Calculated properties

HSE06 run on rutile GeO2 in P42/mnm, Pt on Ge's site, charge +1, spin 1/2, about D2h symmetry, nucleus: Pt with 6 O at 1.91 to 1.95 Å, part of the defect and with the most spin (remark: transition-metal guests' couplings missed their lab check; much of the isotropic part may be the PAW potential's error; the orbital term is left out, and may be large) finished: ¹⁹⁵Pt hyperfine A-tensor eigenvalue closest to zero = -363 MHz, principal component of A(¹⁹⁵Pt) with the middle absolute value = -368 MHz, ¹⁹⁵Pt hyperfine A-tensor eigenvalue of greatest magnitude = -974 MHz, ¹⁹⁵Pt isotropic hyperfine coupling, core-polarization part = -934 MHz